Crystal & System & Theory & Remark & Result \\
\hline
an interstitial H2 molecule in amorphous In-Ga-Zn oxide (In:Ga:Zn = 3:1:1) & mean over sites beside voids & HISS + transition-state theory with r2SCAN prefactors & a learned potential made the glass; not checked against measurements & log10 k for the minimum-barrier hop of H$_{2}$ to a new site (k in s⁻¹), q = 0, at 100 °C -1.5; log10 k for the minimum-barrier hop of H$_{2}$ to a new site (k in s⁻¹), q = 0, at 250 °C 2.4; log10 k for the minimum-barrier hop of H$_{2}$ to a new site (k in s⁻¹), q = 0, at 400 °C 4.6 \\
single H trapped at an O vacancy in amorphous In–Ti–O with an In:Ti cation ratio of 5:1 & averaged over sites & HISS + transition-state theory with r2SCAN prefactors & a learned potential made the glass; not checked against measurements; in r2SCAN it would probably ionise first at some sites & log10 k$_{hop}$(100 °C) in s⁻¹, minimum-E$_{a}$ transfer of H from a metal cation to a lattice oxygen giving OH, charge state +1 -3.3; log10 k$_{hop}$(250 °C) in s⁻¹, minimum-E$_{a}$ transfer of H from a metal cation to a lattice oxygen giving OH, charge state +1 1.4; log10 k$_{hop}$(400 °C) in s⁻¹, minimum-E$_{a}$ transfer of H from a metal cation to a lattice oxygen giving OH, charge state +1 4.1 \\
interstitial O in a non-crystalline In-Ga-Zn mixed oxide (In:Ga:Zn = 1:4:1 by moles of metal) & averaged over sites & r2SCAN + transition-state theory & a learned potential made the glass; not checked against measurements; it may sooner change its charge at some sites; a lower hop is often missed; leaves out hops that are too fast for the theory, which lowers the mean & log10 ν for the lowest-barrier move of the extra oxide ion, ν in s⁻¹, q = -2, at 100 °C 1.1; log10 ν for the lowest-barrier move of the extra oxide ion, ν in s⁻¹, q = -2, at 250 °C 4.5; log10 ν for the lowest-barrier move of the extra oxide ion, ν in s⁻¹, q = -2, at 400 °C 6.3 \\
an O vacancy holding two H in amorphous InGaZnO4 (cooled at 3 K/ps) & mean over sites & HSE06 + transition-state theory with r2SCAN prefactors & a learned potential made the glass; not checked against measurements; only 4 of 8 sites gave a value; in r2SCAN it would probably ionise first at some sites & decimal logarithm of the per-second rate of the lowest-barrier step from two metal-bonded H to one metal-bonded H plus a hydroxyl group at 100 °C, charge 0 -3.3; decimal logarithm of the per-second rate of the lowest-barrier step from two metal-bonded H to one metal-bonded H plus a hydroxyl group at 250 °C, charge 0 1.4; decimal logarithm of the per-second rate of the lowest-barrier step from two metal-bonded H to one metal-bonded H plus a hydroxyl group at 400 °C, charge 0 4.0 \\
F_O defect in a-In-Ga-Zn-O with a cation ratio of In:Ga:Zn = 3:2:1 & averaged over sites & r2SCAN + transition-state theory & a learned potential made the glass; not checked against measurements; a lower hop is often missed; one hop doesn't show how mobile it is & log10(rate/s⁻¹) of the lowest-barrier F hop to a new site, q = +1, T = 100 °C -6.9; log10(rate/s⁻¹) of the lowest-barrier F hop to a new site, q = +1, T = 250 °C -1.2; log10(rate/s⁻¹) of the lowest-barrier F hop to a new site, q = +1, T = 400 °C 2.0 \\